Simulation summary

When an isolated pair of neutral Ni and Ag atoms (lowest electronic state found, relative to the separate atoms) is calculated with scalar-relativistic PBE0 (remark: not checked against measurements), the interaction energy (0.3 Å apart) is 8315.4 eV, the interaction energy (0.35 Å apart) is 5589.5 eV, the interaction energy (0.4 Å apart) is 3879.0 eV, the interaction energy (0.45 Å apart) is 2789.2 eV, the interaction energy (0.5 Å apart) is 2034.1 eV and the interaction energy (0.6 Å apart) is 1061.1 eV.

We ran scalar-relativistic ωB97M-V on an isolated neutral Sb–Re atom pair (lowest-lying state found, measured from the free-atom dissociation limit) (remark: not checked against measurements) and found that its interaction energy (0.4 Å apart) is 8341.5 eV, its interaction energy (0.45 Å apart) is 5771.9 eV, its interaction energy (0.5 Å apart) is 4125.6 eV, its interaction energy (0.6 Å apart) is 2260.8 eV, its interaction energy (0.7 Å apart) is 1295.1 eV and its interaction energy (0.8 Å apart) is 763.6 eV.

When an isolated neutral Al–Cl atom pair (lowest-lying state found, measured from the free-atom dissociation limit) is calculated with scalar-relativistic LDA (remark: not checked against measurements), the interaction energy (0.125 Å apart) is 11121.8 eV, the interaction energy (0.15 Å apart) is 8143.1 eV, the interaction energy (0.2 Å apart) is 4725.0 eV, the interaction energy (0.25 Å apart) is 2966.8 eV, the interaction energy (0.3 Å apart) is 1996.7 eV and the interaction energy (0.35 Å apart) is 1428.8 eV.

When an isolated neutral C–In atom pair (lowest-lying state found, measured from the free-atom dissociation limit) is calculated with scalar-relativistic MP2 (remark: not checked against measurements), the interaction energy (0.45 Å apart) is 844.4 eV, the interaction energy (0.5 Å apart) is 631.4 eV, the interaction energy (0.6 Å apart) is 354.7 eV, the interaction energy (0.7 Å apart) is 203.9 eV, the interaction energy (0.8 Å apart) is 121.8 eV and the interaction energy (0.9 Å apart) is 75.38 eV.

When an isolated neutral Cu–Nb atom pair (lowest-lying state found, measured from the free-atom dissociation limit) is calculated with scalar-relativistic ωB97M-V (remark: not checked against measurements), the interaction energy (1.3 Å apart) is 27.83 eV, the interaction energy (1.4 Å apart) is 17.22 eV, the interaction energy (1.5 Å apart) is 10.56 eV, the interaction energy (1.6 Å apart) is 6.317 eV, the interaction energy (1.8 Å apart) is 1.754 eV and the interaction energy (2 Å apart) is -0.346 eV.

We ran scalar-relativistic Hartree-Fock on an isolated neutral Mg–Cs atom pair (lowest-lying state found, measured from the free-atom dissociation limit) (remark: not checked against measurements) and found that its interaction energy (1.1 Å apart) is 91.03 eV, its interaction energy (1.2 Å apart) is 66.62 eV, its interaction energy (1.3 Å apart) is 49.52 eV, its interaction energy (1.4 Å apart) is 36.97 eV, its interaction energy (1.5 Å apart) is 27.62 eV and its interaction energy (1.6 Å apart) is 20.70 eV.

We ran scalar-relativistic Hartree-Fock on an isolated neutral Ti–In atom pair (lowest-lying state found, measured from the free-atom dissociation limit) (remark: not checked against measurements) and found that its interaction energy (2 Å apart) is 4.178 eV, its interaction energy (2.2 Å apart) is 1.900 eV and its interaction energy (2.4 Å apart) is 0.795 eV.

When an isolated neutral Ne–Ru atom pair (lowest-lying state found, measured from the free-atom dissociation limit) is calculated with scalar-relativistic LDA (remark: not checked against measurements), the interaction energy (0.5 Å apart) is 872.4 eV, the interaction energy (0.6 Å apart) is 472.8 eV, the interaction energy (0.7 Å apart) is 270.1 eV, the interaction energy (0.8 Å apart) is 164.0 eV, the interaction energy (0.9 Å apart) is 103.6 eV and the interaction energy (1 Å apart) is 66.21 eV.

When an isolated neutral Hf–Au atom pair (lowest-lying state found, measured from the free-atom dissociation limit) is calculated with scalar-relativistic PBE0 (remark: not checked against measurements; lacks spin-orbit coupling, which matters here), the interaction energy (1.8 Å apart) is 5.495 eV, the interaction energy (2 Å apart) is 0.258 eV and the interaction energy (2.2 Å apart) is -1.915 eV.

We ran scalar-relativistic Hartree-Fock on an isolated pair of neutral Nb and Au atoms (lowest electronic state found, relative to the separate atoms) (remark: not checked against measurements) and found that its interaction energy (1.4 Å apart) is 43.69 eV, its interaction energy (1.5 Å apart) is 28.93 eV, its interaction energy (1.6 Å apart) is 19.39 eV, its interaction energy (1.8 Å apart) is 8.582 eV, its interaction energy (2 Å apart) is 3.364 eV and its interaction energy (2.2 Å apart) is 0.857 eV.

When an isolated neutral P–Ru atom pair (lowest-lying state found, measured from the free-atom dissociation limit) is calculated with scalar-relativistic PBE0 (remark: not checked against measurements), the interaction energy (0.2 Å apart) is 11788.6 eV, the interaction energy (0.25 Å apart) is 7220.3 eV, the interaction energy (0.3 Å apart) is 4748.3 eV, the interaction energy (0.35 Å apart) is 3307.8 eV, the interaction energy (0.4 Å apart) is 2346.6 eV and the interaction energy (0.45 Å apart) is 1673.4 eV.

When an isolated neutral Cl–Zn atom pair (lowest-lying state found, measured from the free-atom dissociation limit) is calculated with scalar-relativistic PBE0 (remark: not checked against measurements), the interaction energy (0.5 Å apart) is 988.7 eV, the interaction energy (0.6 Å apart) is 542.0 eV, the interaction energy (0.7 Å apart) is 301.0 eV, the interaction energy (0.8 Å apart) is 176.8 eV, the interaction energy (0.9 Å apart) is 109.6 eV and the interaction energy (1 Å apart) is 70.26 eV.

We ran scalar-relativistic ωB97M-V on an isolated neutral P–Ar atom pair (lowest-lying state found, measured from the free-atom dissociation limit) (remark: not checked against measurements) and found that its interaction energy (1 Å apart) is 82.80 eV, its interaction energy (1.1 Å apart) is 54.04 eV, its interaction energy (1.2 Å apart) is 35.16 eV, its interaction energy (1.3 Å apart) is 23.02 eV, its interaction energy (1.4 Å apart) is 15.27 eV and its interaction energy (1.5 Å apart) is 10.32 eV.

When an isolated neutral P–Zr atom pair (lowest-lying state found, measured from the free-atom dissociation limit) is calculated with scalar-relativistic r²SCAN (remark: not checked against measurements; r2SCAN's free Zr atom has a configuration that isn't the lowest in CCSD(T)), the interaction energy (0.9 Å apart) is 174.5 eV, the interaction energy (1 Å apart) is 113.5 eV, the interaction energy (1.1 Å apart) is 72.38 eV, the interaction energy (1.2 Å apart) is 46.06 eV, the interaction energy (1.3 Å apart) is 29.43 eV and the interaction energy (1.4 Å apart) is 18.28 eV.

When an isolated neutral He–Mo atom pair (lowest-lying state found, measured from the free-atom dissociation limit) is calculated with scalar-relativistic PBE0 (remark: not checked against measurements), the interaction energy (0.3 Å apart) is 763.1 eV, the interaction energy (0.35 Å apart) is 544.6 eV, the interaction energy (0.4 Å apart) is 393.8 eV, the interaction energy (0.45 Å apart) is 287.7 eV, the interaction energy (0.5 Å apart) is 212.8 eV and the interaction energy (0.6 Å apart) is 121.6 eV.

We ran scalar-relativistic LDA on an isolated neutral Te–Lu atom pair (lowest-lying state found, measured from the free-atom dissociation limit) (remark: not checked against measurements) and found that its interaction energy (0.4 Å apart) is 8102.2 eV, its interaction energy (0.45 Å apart) is 5564.1 eV, its interaction energy (0.5 Å apart) is 3939.4 eV, its interaction energy (0.6 Å apart) is 2130.8 eV, its interaction energy (0.7 Å apart) is 1214.6 eV and its interaction energy (0.8 Å apart) is 713.3 eV.